r2SCAN with HSE06's shift run on amorphous La79Si21 oxynitride with 41% N (remark: a learned potential made the glass) finished: theoretical Tauc optical gap = 3.166 eV, n at 633 nm = 2.283
HSE06 run on a-La–Hf–O (18.2 at.% La, 18.2 at.% Hf and 63.6 at.% O), Hf-site Si (remark: this method failed its lab check; a learned potential made the glass) finished: site-to-site standard deviation of the ε(0/-2) transition level relative to the valence band maximum = 0.14 eV